formula & case & functional & remark & result \\
\hline
clean W(110) & surface W atom (bonded to 10 W, and to Cl of the adsorbate; level with the adsorbate-free surface's top heavy atom; one of 3 alike) beside intact adsorbed SiHCl3, coverage 0.88 per nm² & r2SCAN ΔSCF on r2SCAN+rVV10 geometries & its lab check passed, but had no case like this; at best metastable, as a reacted form is lower & binding energy E$_{b}$ of the tungsten 4f7/2 level with respect to the Fermi energy after calibration to one experimental line 31.20 eV; tungsten 4f7/2 core-electron binding energy shift (ΔCEBE) from the same level in the substrate -0.19 eV; initial-state component of the W 4f7/2 binding energy shift with respect to the substrate line -0.01 eV; final-state contribution to the W 4f7/2 core-level shift relative to the substrate peak -0.18 eV \\
W(110)/a-HfO$_{2}$/W(110) stack with 6.2 extra O atoms per nm² & W atom (bonded to 14 W at 2.73 to 3.21 Å; 4.5 Å into the electrode from the electrode's outer plane) in a stack & PBEsol ΔSCF on r2SCAN geometries & atoms' shifts narrowly missed their lab check; one small model of the interface; the stack has a lower, rebuilt form & binding energy of the tungsten 4f7/2 core level from the Fermi energy, calibrated using one experimental line 31.11 eV; relative W 4f binding energy (mean line inside the electrode set to zero) -0.01 eV; W 4f core-level shift in the initial-state approximation, referenced to the mean line inside the electrode -0.01 eV; W 4f ΔBE (screening contribution, vs. electrode-interior average) 0.00 eV \\